First-principles data

| crystal | symmetry | theory | atomic volume [Å³ per atom] |
|---|---|---|---|
| N4 Ti1 Zr2 | Pnma | r2SCAN meta-GGA | 11.5 |
| Mg5 Ni2 O8 Ru1 | I4/mmm | r2SCAN meta-GGA | 9.3 |
| TaMoO4 | I41md | r2SCAN meta-GGA | 11.9 |
| In1 Li4 Pm2 Tl1 | P4/mmm | r2SCAN+rVV10 | 20.6 |
| Fe2 S2 Se1 | P2_1/c | r2SCAN+rVV10 | 17.8 |
| Ba2CuO2(BO3) | C2/m | r2SCAN meta-GGA | 16.1 |
| Sb3 Sr1 Zn1 | P2_1/m | r2SCAN meta-GGA | 31.1 |
| Ba4 Co1 Fe1 N4 | P2_1/m | r2SCAN meta-GGA | 22.2 |